DFT results

Within r²SCAN, the (110) surface of La2Si2O7 (space group C2/m) (5.7 Å film) is found to have an E_surf of 0.99 J/m².